{"compound": "the reaction N2H4* + Cl* → NH2NH* + HCl* on Ru(0001) precovered with 5.9 Cl per nm²", "system": "1.02 nm² cell", "method": "rev-vdW-DF2", "remark": "this method missed its lab check on clean surfaces' barriers", "transition-state energy relative to the separately adsorbed reactants [eV]": 1.80, "reverse reaction barrier with respect to separately adsorbed products [eV]": 0.84}
{"compound": "cyclo[CH(O)CHCHCHCHCH]_ad + O_ad → cyclo[CCHCHCH(O)CHCH]_ad + OH_ad on the (100) surface of Ir", "method": "r2SCAN+rVV10//rev-vdW-DF2", "remark": "the same calculation in rev-vdW-DF2 missed its lab check; the barrier may be too low, as DFT didn't follow the whole path; a lower minimum lies just before the saddle", "transition-state energy relative to the separately adsorbed reactants [eV]": 1.34}
{"compound": "reaction H2* + Br* → HBr* + H* on Si-terminated ZrSi2(021) (axes c < a < b)", "method": "optB88-vdW//rev-vdW-DF2", "remark": "the same calculation in rev-vdW-DF2 missed its lab check", "transition-state energy relative to the separately adsorbed reactants [eV]": 1.36}
{"compound": "elementary step H2* + F* → HF* + H* on HfN(100) with mixed Hf/N termination", "method": "optB88-vdW//rev-vdW-DF2", "remark": "the same calculation in rev-vdW-DF2 missed its lab check; freeing the products takes more than this barrier; only an estimate, as no saddle converged; a reactant or product has no intact minimum", "transition-state energy relative to the separately adsorbed reactants [eV]": 1.61}
{"compound": "MoO2Cl2* + Si* → MoO2Cl* + SiCl* on Mo(321) predosed to 5.4 Si per nm²", "system": "1.11 nm² cell", "method": "rev-vdW-DF2", "remark": "this method missed its lab check on clean surfaces' barriers; it may split as it lands; the barrier may be too low, as DFT didn't follow the whole path", "transition-state energy relative to the separately adsorbed reactants [eV]": 0.94}
{"compound": "the reaction SiH4* + I* → SiH3* + HI* on Si-terminated NbSi2(10-12) precovered with 5.2 I per nm²", "system": "1.53 nm² cell", "method": "rev-vdW-DF2", "remark": "this method missed its lab check on clean surfaces' barriers; the layer rearranges into a higher form than its reference, and a lower one may exist; the barrier may be too high, as the path starts above the reactants' lowest state", "transition-state energy relative to the separately adsorbed reactants [eV]": 2.24}
{"compound": "*BH3 + *Br → *BH2 + *HBr on W(110)", "method": "optB88-vdW//rev-vdW-DF2", "remark": "the same calculation in rev-vdW-DF2 missed its lab check; a lower path, on which other bonds change too, may exist", "transition-state energy relative to the separately adsorbed reactants [eV]": 2.67}
{"compound": "step ZrBr4* + AlCl2* → AlBrCl2* + ZrBr3* on ZrAl3(110) (D0_23 structure, Al-terminated)", "method": "RPBE//rev-vdW-DF2", "transition-state energy relative to the separately adsorbed reactants [eV]": 0.80}
{"compound": "*Rh(CH2CHCH2)(CO)2 + *H → *Rh(CO)2 + *CH3CHCH2 on Rh(100)", "method": "rev-vdW-DF2", "remark": "this method missed its lab check; the saddle is only one stage's, and another may be higher; DFT didn't follow the whole path", "transition-state energy relative to the separately adsorbed reactants [eV]": 0.79}
{"compound": "reaction NH3* + F* → NH2* + HF* on Si-terminated Mo5Si3(110)", "method": "r2SCAN+rVV10//rev-vdW-DF2", "remark": "the same calculation in rev-vdW-DF2 missed its lab check; a lower minimum lies just before the saddle", "transition-state energy relative to the separately adsorbed reactants [eV]": 1.26}
{"compound": "elementary reaction Ta(CH3)2(NH)Cl2* + H* → Ta(CH3)(NH)Cl2* + CH4* on ε-TaN(10-11) with N termination", "method": "optB88-vdW//rev-vdW-DF2", "remark": "the same calculation in rev-vdW-DF2 missed its lab check; a lower path, on which other bonds change too, may exist; the barrier may be far too high, as the path may not begin at the reactant's lowest pose", "transition-state energy relative to the separately adsorbed reactants [eV]": 2.14}
{"compound": "reaction Cu(C2H5)* + H* → Cu* + C2H6* on Al/Cu-terminated η2-CuAl(001) (axes b < c < a)", "method": "optB88-vdW//rev-vdW-DF2", "remark": "the same calculation in rev-vdW-DF2 missed its lab check; a lower minimum lies just before the saddle", "transition-state energy relative to the separately adsorbed reactants [eV]": 1.16}
{"compound": "surface reaction HfCl4* + SiI3* → HfCl3* + SiClI3* on the Si-terminated HfSi(210) surface (axes b < c < a)", "method": "optB88-vdW//rev-vdW-DF2", "remark": "the same calculation in rev-vdW-DF2 missed its lab check; an adsorbate has partly split; close to its periodic image, so may depend on the cell's size; the barrier may be too low, as DFT didn't follow the whole path; a much lower path may exist", "transition-state energy relative to the separately adsorbed reactants [eV]": 1.85}
{"compound": "reaction MoF6* + SiCl3* → MoF5* + SiCl3F* on Mo/Si-terminated tetragonal MoSi2(110)", "method": "optB88-vdW//rev-vdW-DF2", "remark": "the same calculation in rev-vdW-DF2 missed its lab check; DFT didn't follow the whole path", "transition-state energy relative to the separately adsorbed reactants [eV]": 0.52}
{"compound": "reaction Ni(CH2CHCH2)2* + H* → Ni(CH2CHCH2)* + CH3CHCH2* on Al-terminated NiAl(100)", "method": "optB88-vdW//rev-vdW-DF2", "remark": "the same calculation in rev-vdW-DF2 missed its lab check; only an estimate, as no saddle converged", "transition-state energy relative to the separately adsorbed reactants [eV]": 1.04}
{"compound": "elementary step Mo(NH2)Br4* + H* → Mo(NH2)Br3* + HBr* on β-Mo2N(001) with mixed Mo/N termination", "method": "optB88-vdW//rev-vdW-DF2", "remark": "the same calculation in rev-vdW-DF2 missed its lab check; the path's real top is probably higher; only an estimate, as no saddle converged", "transition-state energy relative to the separately adsorbed reactants [eV]": 2.29}